Simulation summary

When an O atom (neighbours Zn at 1.87 Å (which has 3 O), Zn at 1.98 Å (4 O), Zn at 2.08 Å (4 O), In at 2.20 Å (3 O); 2.55 Å from the defect) at an O vacancy (charge 0; the missing O was bonded to 3 In and 1 Zn; nearest metals In at 1.5 Å, In at 2.0 Å, Zn at 2.8 Å, In at 2.8 Å and In at 3.3 Å) in amorphous InGaZnO4 of low density (5.24 g/cm³) (1 eV broadening, energy scale calibrated to ZnO's measured peak) is calculated with LAK with a full core hole on r2SCAN geometries (remark: such values missed their lab check; a learned potential made the glass), the photon energy at which the O K-edge absorption cross section first reaches 0.25 Mb is 531.72 eV, the centre of gravity of the oxygen K-edge X-ray absorption spectrum over 528–548 eV is 538.25 eV, the photon energy of the 1st of 4 absorption maxima at the oxygen K edge is 533.8 eV, the absorption peak position E$_{peak}$ at the O K edge (peak 2 of 4) is 535.3 eV, the energy position of peak 3 of 4 in the O K-edge absorption spectrum is 540.9 eV and the photon energy of the 4th of 4 absorption maxima at the oxygen K edge is 543.3 eV.